1. Ta2N in P-31m, La diffusion via vacancies, substitutional on the Ta site, paired with a Ta vacancy, chemical potentials limited by the elemental phases or spontaneous vacancy formation, competing compounds neglected: PBEsol on r²SCAN geometries (remark: the same calculation in r2SCAN missed its lab check; diffusion in real samples may be far faster) Ea for diffusion, equilibrium cv, Ta-rich 6.10 eV, Ea for diffusion, equilibrium cv, N-rich 4.52 eV